DFT results

Within GGA-PBEsol, a neutral Nb antisite on the Al site (NbAl) in AlPtNb6 (space group Pm-3) (32-atom simulation cell, with respect to the elemental phases) is found to have a defect formation energy of 0.72 eV.
Ge2CSn3Si2 (space group Cm) was studied in r²SCAN, where its D_calc equals 5.222 g cm⁻³, its mean distance to the closest neighbouring atom equals 2.226 Å, its lattice parameter a equals 7.988 Å, its lattice constant b equals 8.071 Å, its unit-cell parameter c equals 6.852 Å and its conventional unit cell angle β equals 124.9 degrees.